Computed values

HISS run on diamond cubic silicon [Fd3̄m, no. 227], Siᵢ–Sb_Si complex, net magnetization 0 μB (q = +1), 1 μB (q = 0), metastable geometry for q = +1 (remark: it has rearranged away from the named sites; such barriers missed their lab check, and real ones can be far lower) finished: classical capture barrier from the configuration-coordinate curves (hole capture at charge 0) = 0.79 eV, Marcus capture barrier (hole capture at charge 0) = 0.38 eV
HISS run on beta-gallia [C2/m, no. 12], point defect Co_Ga, Ga site, CN = 6 (O), d_avg = 2.00 Å, M = 2 μB (q = 0), 3 μB (q = -1), metastable at q = 0 (remark: a lower electronic state was found; such barriers missed their lab check, and real ones can be far lower) finished: classical capture barrier from the configuration-coordinate curves (electron capture at charge 0) = 0.43 eV, Marcus capture barrier (electron capture at charge 0) = 0.46 eV
HISS run on cubic yttrium(III) oxide [Ia3̄, no. 206], point defect N_O, μ_tot(q = +3) = 2 μB, μ_tot(q = +2) = 1 μB (remark: it has rearranged away from the named sites; one charge is never the lowest (negative U); the host also self-traps holes; such barriers missed their lab check, and real ones can be far lower) finished: classical capture barrier from the configuration-coordinate curves (hole capture at charge +2) = 0.01 eV, Marcus capture barrier (hole capture at charge +2) = 0.01 eV
r²SCAN run on monoclinic HfO2 [P21/c], Mg on Hf's site next to Ti on Hf's site, net spin 0 μB at charge 0 and 1 μB at charge -1, in a metastable form at charge -1 (remark: one charge is never the lowest (negative U); one vibration describes it poorly; the host also self-traps holes; such barriers missed their lab check, and real ones can be far lower) finished: classical capture barrier from the configuration-coordinate curves (hole capture at charge -1) = 0.57 eV
HISS run on monoclinic IGZO [P2/m, no. 10], Va_Ga–Al_Ga complex, ordered-cation model, N↑ − N↓ equivalent to 1 μB at q = -2 and 0 μB at q = -3, q = -3 not in its lowest-energy configuration but a metastable one (remark: the carrier changes its orbital on the way; such barriers missed their lab check, and real ones can be far lower) finished: classical capture barrier from the configuration-coordinate curves (electron capture at charge -2) = 0.01 eV, Marcus capture barrier (electron capture at charge -2) = 0.02 eV, Marcus capture barrier (hole capture at charge -3) = 0.12 eV
HISS run on c-indium sesquioxide, point defect Fᵢ, μ_tot(q = +1) = 2 μB, μ_tot(q = 0) = 1 μB (remark: the same atoms are lower as another defect; the host also self-traps holes; from an extrapolated curve; such barriers missed their lab check, and real ones can be far lower) finished: classical capture barrier from the configuration-coordinate curves (hole capture at charge 0) = 0.05 eV, Marcus capture barrier (hole capture at charge 0) = 0.07 eV
DD-r2SCAN run on zircon (ZrSiO₄), point defect N_O, net magnetization 1 μB (q = +2), 0 μB (q = +1), metastable geometry for q = +1 (remark: one charge is never the lowest (negative U); the same atoms are lower as another defect; such barriers missed their lab check, and real ones can be far lower) finished: classical capture barrier from the configuration-coordinate curves (hole capture at charge +1) = 0.18 eV, Marcus capture barrier (hole capture at charge +1) = 0.15 eV
DD-r2SCAN run on diamond-cubic Ge [Fd-3m], Si on Ge's site next to a vacancy of Ge, net spin 0 μB at charge 0 and 1 μB at charge -1, in a metastable form at charge -1 (remark: the spin is unsure; the pair isn't bound at some charges; depends on the cell's size; the carrier changes its orbital on the way; from an extrapolated curve; such barriers missed their lab check, and real ones can be far lower) finished: classical capture barrier from the configuration-coordinate curves (electron capture at charge 0) = 1.71 eV, classical capture barrier from the configuration-coordinate curves (hole capture at charge -1) = 0.38 eV
r²SCAN run on 4H-silicon carbide, Ti_Si–Mg_Si complex, at the h site of Si and the k site of Si, spin moment 3 μB in charge state +1 and 2 μB in charge state 0 (remark: the spin is unsure; the pair isn't bound at some charges; one charge would lose its carrier to a band; such barriers missed their lab check, and real ones can be far lower) finished: classical capture barrier from the configuration-coordinate curves (hole capture at charge 0) = 0.11 eV, Marcus capture barrier (hole capture at charge 0) = 0.11 eV
DD-r2SCAN run on ordered Hf₀.₅Zr₀.₅O₂ [Pc, no. 7], Hᵢ–W_Hf complex, net magnetization 2 μB (q = -1), 1 μB (q = -2), metastable geometry for q = -1 (remark: from an extrapolated curve; such barriers missed their lab check, and real ones can be far lower) finished: classical capture barrier from the configuration-coordinate curves (electron capture at charge -1) = 0.00 eV
HISS run on zircon-type hafnium orthosilicate, point defect N_O, μ_tot(q = +1) = 0 μB, μ_tot(q = 0) = 1 μB (remark: one charge is never the lowest (negative U); the same atoms are lower as another defect; the spin is unsure; a lower electronic state was found; the carrier changes its orbital on the way; one vibration describes it poorly; such barriers missed their lab check, and real ones can be far lower) finished: classical capture barrier from the configuration-coordinate curves (hole capture at charge 0) = 0.20 eV
HISS run on MgO [Fm-3m], Co on Mg's site, net spin 3 μB at charge 0 and 2 μB at charge -1 (remark: such barriers missed their lab check, and real ones can be far lower) finished: classical capture barrier from the configuration-coordinate curves (electron capture at charge 0) = 0.14 eV, Marcus capture barrier (electron capture at charge 0) = 0.13 eV